DFT results

| crystal | system | functional | remark | Bader charge of Rh (ground state) [e] | Bader charge of Rh (with the core hole, counting its charge) [e] |
|---|---|---|---|---|---|
| bare Rh(111) | surface Rh atom (bonded to 9 Rh, and to S of the adsorbate; 0.1 Å above the adsorbate-free surface's top heavy atom; one of 2 alike) beside intact adsorbed EtSH, coverage 1.01 per nm² | r²SCAN on r²SCAN+rVV10 geometries | at best metastable, as a reacted form is lower | -0.01 | -0.11 |